Calculated properties

formula  symmetry  system  method  remark  formation energy E_f [eV]
Hf₃SnS₈  P-3m1  neutral missing Hf atom (V_Hf) (site 2 of 2), 36-atom cell, from the pure elements  MACE-MPA-0 (machine-learned potential)  doubtful: it includes the strain energy of another functional's geometry  9.1
Ru₂RhNiAl₄  R-3m  neutral missing Ni atom (V_Ni), 32-atom cell, from the pure elements  PET-OMat-S (machine-learned potential)  -  2.2
Na₄SnO₃  P1  neutral missing O atom (V_O) (site 2 of 3), 32-atom cell, from the pure elements  MACE-MPA-0 (machine-learned potential)  -  4.0
ordered Si₀.₅Ge₀.₅  P2₁/m  neutral Si-on-Ge antisite (Si_Ge) (next to 1 Ge and 3 Si), under +2% of biaxial strain in the (001) plane ({110} on the underlying cubic axes), 64-atom cell, Ge-rich  PBEsol  doubtful  0.0
Ga₂NP  P3m1  neutral missing P atom (V_P) (site 1 of 2), 32-atom cell, from the pure elements  r2SCAN  -  2.0
In₅Al₂N₇  C2  neutral missing In atom (V_In) (site 1 of 3), 28-atom cell, from the pure elements  LDA  doubtful: it includes the strain energy of another functional's geometry  6.3
211 MAX phase vanadium aluminium carbide  -  neutral missing vanadium atom (Va_V), 32-atom cell, from the pure elements  PET-OMAD-S (machine-learned potential)  -  3.8
BiScSeTe₂  -  neutral missing Te atom (V_Te) (next to 1 Bi and 2 Sc) in a sheet, 20-atom cell, from the pure elements  revTPSS  doubtful: it includes the strain energy of another functional's geometry  2.2
ordered InSe₀.₅S₀.₅  -  neutral missing Se atom (V_Se) in a sheet, 36-atom cell, from the pure elements  PBE  -  2.0
Nb2S3Se  P3m1  neutral Nb vacancy (next to 3 S and 3 Se), 24-atom cell, from the pure elements  rev-vdW-DF2  doubtful: it includes the strain energy of another functional's geometry  4.5
ordered In₀.₁₂₅Ga₀.₆₂₅Al₀.₂₅N  I-4m2  neutral missing Ga atom (V_Ga) (site 1 of 2), 32-atom cell, from the pure elements  LDA  doubtful: it includes the strain energy of another functional's geometry  7.8
nickel sulphide  P4₂/mmc  neutral H at an interstitial site (Hᵢ), 32-atom cell, S-rich  PET-MAD-S 1.6 (machine-learned potential)  -  0.2
ordered MoS₀.₅Se₁.₅  P3m1  neutral Mo interstitial (Moᵢ), 24-atom cell, from the pure elements  LDA  doubtful: it includes the strain energy of another functional's geometry  3.0
BiSb₃Te₆  P1  neutral missing Sb atom (V_Sb) (site 3 of 3), 30-atom cell, from the pure elements  LDA  doubtful: it includes the strain energy of another functional's geometry  1.8
ordered Pd₃Zn₀.₅Hg₀.₅  P-6m2  neutral missing Pd atom (V_Pd) (site 1 of 2), 24-atom cell, from the pure elements  LDA  -  1.0
ordered Ta₀.₅Nb₀.₅C  Pmma  neutral missing C atom (V_C) (next to 4 Nb and 2 Ta), 32-atom cell, from the pure elements  PET-OMAD-S (machine-learned potential)  -  0.5
Zr₃CN₂  I4/mmm  neutral missing Zr atom (V_Zr) (next to 1 C and 5 N), 30-atom cell, from the pure elements  MACE-MPA-0 (machine-learned potential)  -  4.2
Ge3Si7  P1  neutral H interstitial, 30-atom cell, Ge-rich  MACE-MPA-0 (machine-learned potential)  -  1.0
cotunnite-type calcium dihydride  Pnma  neutral F at an interstitial site (Fᵢ), 24-atom cell, Ca-rich  revPBE  doubtful  -3.0
theta-CuGa₂  -  neutral missing Ga atom (V_Ga), 24-atom cell, Cu-rich  MACE-MPA-0 (machine-learned potential)  -  0.6
W3MoSe8  P-6m2  neutral Se vacancy (site 1 of 4), 36-atom cell, from the pure elements  rev-vdW-DF2  -  3.1
Pt2Sn3  P63/mmc  neutral Sn vacancy (6-fold site), 30-atom cell, Pt-rich  PET-MAD-S 1.6 (machine-learned potential)  -  0.9
InHF2  P4/mmm  neutral H vacancy, 32-atom cell, from the pure elements  PBE  -  0.4
SnSi5C6  P3m1  neutral Si-on-C antisite (site 5 of 6), 48-atom cell, from the pure elements  MACE-MPA-0 (machine-learned potential)  -  3.4